Calculated properties

crystal & symmetry & system & method & remark & result \\
\hline
U2Ir2Sn & P4/mbm & - & r²SCAN & doubtful & formation energy per atom -0.65 eV per atom \\
Co3Al & Fm-3m & (110) surface, 4.0 Å film & PBEsol+SOC & - & DOS within ~0.2 eV of EF 1.227 states/eV per atom; max. atomic spin moment ms 1.725 μB; largest absolute orbital contribution to an atom's magnetic moment 0.105 μB \\
Mg3WN3 & Cmcm & - & r²SCAN & doubtful: the k-mesh, or the interpolation on it, may be too coarse & DOS within ~0.4 eV of EF 0.036 states/eV per atom \\
orthorhombic TiTa & Cmmm, No. 65 & - & PBEsol & - & DOS within ~0.2 eV of EF 1.823 states/eV per atom \\
trigonal CrSeBr & P3m1, No. 156 & - & optB86b-vdW+U & - & max. atomic spin moment ms 3.407 μB \\
cubic PtCuAl & F-43m, No. 216 & (110) slab, 10.2 Å film & r²SCAN & - & DOS within ~0.2 eV of EF 0.332 states/eV per atom \\
orthorhombic PdCu5Zn6 & Cmmm, No. 65 & neutral Cu monovacancy (site 2 of 3), 36-atom cell & HSE06 & - & DOS within ~0.4 eV of EF 0.239 states/eV per atom \\
tetragonal Fe2AlGe & P4/mmm, No. 123 & neutral Fe-on-Al antisite, 32-atom cell & HISS & - & DOS within ~0.4 eV of EF 0.265 states/eV per atom; spin polarization P close to the Fermi level -31.46 %; max. atomic spin moment ms 3.100 μB \\
monoclinic Rb2PtC4N4 & C2/c, No. 15 & B-on-C substitution (site 2 of 2), 1 in 16 & mBEEF & - & M_tot per cell 1 μB; max. atomic spin moment ms 0.517 μB \\
K2PdF6 & P-3m1 & Ni substituting for Pd, 1 in 6 & PBEsol & - & energy of substitution -0.78 eV \\
tetragonal BaWO4 & - & neutral F interstitial, 24-atom cell & TASK & - & M_tot per cell 1 μB; max. atomic spin moment ms 0.587 μB \\
hexagonal Mg3Pd & P63/mmc, No. 194 & (11-20) slab, 11.5 Å film & r²SCAN & - & work function 3.87 eV \\